DFT-LDA run on RbMgH2F (P4/mmm), +2.25% uniaxial strain along [110] finished: strain energy = 2.030 meV atom⁻¹, tension-positive uniaxial stress = 2.220 GPa
MACE-MPA-0 (machine-learned potential) run on Mg3O4Zn (Pm-3m), -4.5% strain along [111], no Poisson relaxation finished: strain energy = 20.14 meV atom⁻¹, tension-positive uniaxial stress = -14.86 GPa